First-principles data

r2SCAN+rVV10 gives a free-standing (010) slab of polar orthorhombic (Pca21) HfO₂ with 8 cation layers (bulk P along [001], H₂O surface density of 2 per 26 Å² on each of the two faces) (remark: this method missed its lab check) a specific surface energy (mean of both faces, relative to the crystal and free H2O at 0 K) of -0.14 J m-2 and an average adsorption energy E_ads per H₂O molecule, referenced to the clean slab (negative if favourable) of -2.028 eV.

rev-vdW-DF2 gives Sc-terminated ScSi(010) with one Si atom 2.1 Å below the surface replaced by I (axes c < a < b) an I height above the topmost atoms of the clean surface of -2.30 Å, an I offset from the lattice site of 0.23 Å, a nearest-neighbor I–Sc distance of 2.72 Å, a nearest-neighbor I–Si distance of 3.13 Å, a partial charge on I from Bader analysis of -0.99 e and a maximum host-atom displacement Δr_max of 0.56 Å.

r2SCAN+rVV10 gives tetragonal (P42/nmc) ZrO2 with Gd on 6.25% of the cation sites and F on 3.12% of the anion sites (stress-free, one quasi-random Zr30Gd2O62F2 cell) (remark: not checked against measurements) a shortest pseudocubic lattice parameter of 5.107 Å, an intermediate pseudocubic lattice constant of 5.116 Å and a longest pseudocubic axis of 5.217 Å.

TASK predicts that an N vacancy near the interface of Al₀.₂₅Ga₀.₇₅N strained in-plane to the GaN(0001) lattice (d = 6.2 Å from interface 2 into GaN, (000-1) N-face of GaN abutting Al₀.₂₅Ga₀.₇₅N, NN: 4 Ga) (remark: one site in one model; one charge is only metastable; the same calculation in HSE06 missed its lab check) has an Et − Ev (+3/+1), GaN of -0.05 eV and an Et − Ev (+2/+1), GaN of -0.13 eV.